According to r2SCAN, hexagonal Ti$_6$FeGa$_2$ (P$\bar{6}$2m) has an absorption of a small sphere in water (400 to 700 nm) of 12 μm²/μm³ and an absorption of a small sphere in water (700 to 1350 nm) of 5.2 μm²/μm³.
According to r2SCAN, tetragonal La$_4$Pd (I4/m) has an absorption of a small sphere in water (400 to 700 nm) of 19 μm²/μm³ and an absorption of a small sphere in water (700 to 1350 nm) of 4.2 μm²/μm³.
According to r2SCAN+rVV10, Sn6SbTe3S2 (C2/m) has an absorption of a small sphere in water (400 to 700 nm) of 9.1 μm²/μm³ and an absorption of a small sphere in water (700 to 1350 nm) of 2.4 μm²/μm³.
According to r2SCAN, tetragonal Sr$_2$ZnIn$_7$ (P$\bar{4}$m2) has an absorption of a small sphere in water (400 to 700 nm) of 11 μm²/μm³ and an absorption of a small sphere in water (700 to 1350 nm) of 4.8 μm²/μm³.
At the r2SCAN level, monoclinic La$_4$RuPd$_2$ (C2/m) shows an absorption of a small sphere in water (400 to 700 nm) of 16 μm²/μm³ and an absorption of a small sphere in water (700 to 1350 nm) of 5.5 μm²/μm³.
According to r2SCAN, Sc4PdGa3 (P4/mmm) has an absorption of a small sphere in water (400 to 700 nm) of 16 μm²/μm³ and an absorption of a small sphere in water (700 to 1350 nm) of 4.2 μm²/μm³.
According to r2SCAN+rVV10, rhombohedral Ba$_2$NiPt (R3m) has an absorption of a small sphere in water (400 to 700 nm) of 21 μm²/μm³ and an absorption of a small sphere in water (700 to 1350 nm) of 9.2 μm²/μm³.
According to r2SCAN, tetragonal HfNbMn (I4mm) has an absorption of a small sphere in water (400 to 700 nm) of 8.4 μm²/μm³ and an absorption of a small sphere in water (700 to 1350 nm) of 4.3 μm²/μm³.
At the r2SCAN level, cubic Co$_2$PtS$_4$ (Fd$\bar{3}$m) shows an absorption of a small sphere in water (400 to 700 nm) of 16 μm²/μm³ and an absorption of a small sphere in water (700 to 1350 nm) of 6.5 μm²/μm³.
According to r2SCAN, tetragonal CaMg$_4$Ga$_2$ (P4$_2$/mnm) has an absorption of a small sphere in water (400 to 700 nm) of 13 μm²/μm³ and an absorption of a small sphere in water (700 to 1350 nm) of 3.6 μm²/μm³.
According to r2SCAN, LaInGe (Cmcm) has an absorption of a small sphere in water (400 to 700 nm) of 13 μm²/μm³ and an absorption of a small sphere in water (700 to 1350 nm) of 4.8 μm²/μm³.
At the r2SCAN level, tetragonal LaMg$_4$Ag$_5$ (P4/mmm) shows an absorption of a small sphere in water (400 to 700 nm) of 16 μm²/μm³ and an absorption of a small sphere in water (700 to 1350 nm) of 3.2 μm²/μm³.
According to r2SCAN, MgZr4 (I4/m) has an absorption of a small sphere in water (400 to 700 nm) of 15 μm²/μm³ and an absorption of a small sphere in water (700 to 1350 nm) of 4.2 μm²/μm³.
According to r2SCAN, tetragonal Pt$_6$InBi (P4/mmm) has an absorption of a small sphere in water (400 to 700 nm) of 8.9 μm²/μm³ and an absorption of a small sphere in water (700 to 1350 nm) of 2.1 μm²/μm³.
According to r2SCAN, tetragonal CaIrAl$_5$ (P4/mmm) has an absorption of a small sphere in water (400 to 700 nm) of 17 μm²/μm³ and an absorption of a small sphere in water (700 to 1350 nm) of 5.0 μm²/μm³.
At the r2SCAN level, CrP (P-6m2) shows an absorption of a small sphere in water (400 to 700 nm) of 13 μm²/μm³ and an absorption of a small sphere in water (700 to 1350 nm) of 4.4 μm²/μm³.
At the r2SCAN level, orthorhombic Ti$_2$IrPt (Cmmm) shows an absorption of a small sphere in water (400 to 700 nm) of 11 μm²/μm³ and an absorption of a small sphere in water (700 to 1350 nm) of 5.2 μm²/μm³.
According to r2SCAN, orthorhombic Nd$_2$Ru$_3$Ge$_5$ (Ibam) has an absorption of a small sphere in water (400 to 700 nm) of 11 μm²/μm³ and an absorption of a small sphere in water (700 to 1350 nm) of 5.2 μm²/μm³.
At the r2SCAN level, orthorhombic Y$_2$NiSi (Amm2) shows an absorption of a small sphere in water (400 to 700 nm) of 22 μm²/μm³ and an absorption of a small sphere in water (700 to 1350 nm) of 6.0 μm²/μm³.
According to r2SCAN, rhombohedral ScPuSe$_2$ (R$\bar{3}$m) has an absorption of a small sphere in water (400 to 700 nm) of 34 μm²/μm³ and an absorption of a small sphere in water (700 to 1350 nm) of 7.6 μm²/μm³.
At the r2SCAN level, tetragonal Rh$_4$Al (I4/m) shows an absorption of a small sphere in water (400 to 700 nm) of 9.0 μm²/μm³ and an absorption of a small sphere in water (700 to 1350 nm) of 2.1 μm²/μm³.
At the r2SCAN level, orthorhombic Ca$_3$IrAg$_2$ (Cmmm) shows an absorption of a small sphere in water (400 to 700 nm) of 34 μm²/μm³ and an absorption of a small sphere in water (700 to 1350 nm) of 4.7 μm²/μm³.
According to r2SCAN, monoclinic ScMgAu$_6$ (C2/m) has an absorption of a small sphere in water (400 to 700 nm) of 18 μm²/μm³ and an absorption of a small sphere in water (700 to 1350 nm) of 4.7 μm²/μm³.
At the r2SCAN level, monoclinic Ir$_2$Zn$_3$ (C2/m) shows an absorption of a small sphere in water (400 to 700 nm) of 14 μm²/μm³ and an absorption of a small sphere in water (700 to 1350 nm) of 4.3 μm²/μm³.